Compound  Symmetry  Method  Result
CsSnClI2  Pmmm  HSE06@PBE  computed energy gap 2.34 eV
Ga4Al3As6Sb  I-4m2  DFT (r2SCAN)  m<sub>e</sub>* 0.10 mₑ
CaZn<sub>5</sub>O<sub>6</sub> (calcium zinc oxide)  P-4m2, No. 115  DFT (PBE)  mean atomic volume 13.2 Å3/atom
Ge1 Ni3 Pd1 Si3  Pm, No. 6  DFT (PBEsol)  computed energy gap 0.00 eV